DFT results

We ran r2SCAN ΔSCF on r2SCAN+rVV10 geometries on a C atom (in C6H18HfN3; bonded to 3 H and N; one of 6 alike) of the adsorbed product of the step N-H* + Hf(NMe2)4 → N-Hf(NMe2)3* + HNMe2 on aminated m-HfO2(001) (3.8 μ-NH2 nm⁻², 3.8 μ-OH nm⁻²) (adsorbed at an areal density of 0.95/nm²) (remark: not checked against measurements; the surface is metastable, as it has a lower form; the product may have lower forms) and found that its C 1s core-level shift (CLS) vs. C bonded to 3 H and N in gas-phase TDMAH, averaged over 8 such atoms is -1.16 eV, its initial-state part of the C 1s shift relative to C bonded to 3 H and N in gaseous Hf(NMe2)4, a mean over 8 such atoms is -0.01 eV and its ΔEFS for C 1s relative to C bonded to 3 H and N in gaseous Hf(NMe2)4, mean of 8 such atoms is -1.15 eV.
We ran r2SCAN ΔSCF on r2SCAN+rVV10 geometries on a C atom (in a molecule with no bond to the surface; bonded to H, 2 C and Ru; one of 5 alike) of intact adsorbed (2,4-dimethylpentadienyl)(ethylcyclopentadienyl)ruthenium on amorphous SiO2 with 4.1 OH per nm² (coverage 0.69 per nm²) (remark: not checked against measurements; one small patch, and a learned potential made the glass; the surface is metastable, as it has a lower form) and found that its core-level C 1s binding-energy shift (relative to C bonded to H, 2 C and Ru in gaseous Ru(EtCp)(dmpd), a mean over 5 such atoms) is 0.02 eV, its initial-state part of the C 1s shift (relative to C bonded to H, 2 C and Ru in gaseous Ru(EtCp)(dmpd), a mean over 5 such atoms) is 0.68 eV and its final-state (screening) part of the C 1s shift (relative to C bonded to H, 2 C and Ru in gaseous Ru(EtCp)(dmpd), a mean over 5 such atoms) is -0.66 eV.
We ran PBEsol ΔSCF on r2SCAN+rVV10 geometries on a C atom (in C2H6AlO; bonded to 3 H and O) of the adsorbed product of the step O-AlMe2* + H2O2 → O-AlMe(OMe)* + H2O (earlier: AlMe3 monomer binds at O-H and loses Me as CH4) on hydroxylated α-Al2O3(0001) surface with 15.3 bridging OH groups per nm² (adsorbed at an areal density of 0.73/nm²) (remark: not checked against measurements; the product may have lower forms) and found that its ΔEB(C 1s) relative to gaseous Me3Al (reference C bound to 3 H and Al) is 0.88 eV.